DFT results

Q: What does DFT-HSE06 give for Cl_i (q = 0) in Cs2BiCl5 in I4mm (calculated in a cell of 32 atoms)?
A: The maximum displacement of a host atom from its unrelaxed position is 0.205 Å.

Task: estimate the DFT-r2SCAN result for V_F (q = 0) (site 2 of 2) in post-perovskite NaZnF3 in Cmcm (calculated in a cell of 30 atoms).
Answer: maximum displacement of a host atom from its unrelaxed position 0.154 Å

Task: estimate the DFT-r2SCAN result for V_In (q = 0) (site 2 of 4) in In2Al2N3Sb in Pm (calculated in a cell of 32 atoms) (remark: doubtful: a reported test of magnetic order or of stability may not show what is said of it).
Answer: maximum displacement of a host atom from its unrelaxed position 0.831 Å

Task: estimate the DFT-r2SCAN result for V_N (q = 0) (next to 2 Nb) in YNbN2 in Pnma (calculated in a cell of 32 atoms).
Answer: maximum displacement of a host atom from its unrelaxed position 0.190 Å

Q: What does DFT-PBEsol give for Ne_i (q = 0) in CaInVF6 in P312 (calculated in a cell of 27 atoms)?
A: The maximum displacement of a host atom from its unrelaxed position is 0.156 Å.

Q: What does DFT-r2SCAN give for Pt_i (q = 0) in ScPt5Si in P4/mmm (calculated in a cell of 28 atoms)?
A: The maximum displacement of a host atom from its unrelaxed position is 0.145 Å.

Q: What does DFT-PBEsol give for a neutral As interstitial in PtPbAsO6 in P312 (27-atom cell)?
A: The maximum displacement of a host atom from its unrelaxed position is 0.561 Å.

Q: What does DFT-r2SCAN give for S_i (q = 0) in Be2Zn3SSe4 in Cm (calculated in a cell of 30 atoms)?
A: The maximum displacement of a host atom from its unrelaxed position is 1.099 Å.

Task: estimate the DFT-HSE06 result for Ge_i (q = 0) in SnGeSe4 in Pc (calculated in a cell of 36 atoms).
Answer: maximum displacement of a host atom from its unrelaxed position 2.278 Å

Task: estimate the r²SCAN+D3(BJ) result for Ca_i (q = 0) in Ca2CdI6 in P-31m (calculated in a cell of 27 atoms).
Answer: maximum displacement of a host atom from its unrelaxed position 0.412 Å

Task: estimate the r²SCAN+D3(BJ) result for O_i (q = 0) in Ge3As2P in C2/m (calculated in a cell of 36 atoms).
Answer: maximum displacement of a host atom from its unrelaxed position 0.102 Å

Q: What does DFT-r2SCAN give for O_i (q = 0) in Au3Ag7Sn in P3m1 (calculated in a cell of 33 atoms) (remark: doubtful: a reported test of magnetic order or of stability may not show what is said of it)?
A: The maximum displacement of a host atom from its unrelaxed position is 2.676 Å.

Q: What does DFT-r2SCAN give for V_Co (q = 0) in CoCuAl4 in P3m1 (calculated in a cell of 24 atoms)?
A: The maximum displacement of a host atom from its unrelaxed position is 0.102 Å.

Q: What does DFT-PBEsol give for a neutral N interstitial in Ba3ScHf2O9 in P-3m1 (30-atom cell)?
A: The maximum displacement of a host atom from its unrelaxed position is 0.383 Å.

Task: estimate the DFT-r2SCAN result for a neutral Ti interstitial in HfTi4N4 in I4/m (36-atom cell).
Answer: maximum displacement of a host atom from its unrelaxed position 0.517 Å

Task: estimate the DFT-r2SCAN result for Cl_i (q = 0) in Sb3O4Cl in P2/c (calculated in a cell of 32 atoms).
Answer: maximum displacement of a host atom from its unrelaxed position 1.470 Å